Computed values

- α-cristobalite SiO2(101) with 4.9 single silanols per nm², gain peak (mostly the O-H stretch of OH bonded to Mg and Si) in the infrared difference spectrum (after less before, reacting groups only, field normal to the surface, 20 cm-1 line width) of the step Mg-O-H* + HfCl4 → Mg-O-HfCl3* + HCl (earlier: MgCp2 binds at O-H and loses Cp as CpH, then H2O replaces the grafted group's Cp with OH, releasing CpH), 1.6 nm² cell: r2SCAN+rVV10 (remark: such values missed their lab check in r2SCAN+rVV10; other bonds also changed, which the equation doesn't show; the product may have lower forms) harmonic frequency 3740 cm-1